First-principles data

compound; system; functional; remark; W 4f7/2 XPS peak position on a Fermi-referenced binding-energy scale calibrated with one measured line [eV]; W 4f7/2 binding energy shift relative to the substrate peak [eV]; W 4f7/2 BE shift from the substrate line (initial-state part only) [eV]; final-state component of the W 4f7/2 CLS (referenced to the substrate line) [eV]
clean W(110); "surface W atom (bonded to 10 W, and to 2 C and Ru of the adsorbate; 0.1 Å below the adsorbate-free surface's top heavy atom) beside reacted tricarbonyl(1,3-cyclohexadiene)ruthenium (split into C8H8O2Ru (on W) and CO (on W)), at a coverage of 0.88/nm²"; r2SCAN ΔSCF on r2SCAN+rVV10 geometries; "its lab check passed, but had no case like this; other products may be lower"; 31.16; -0.23; -0.19; -0.04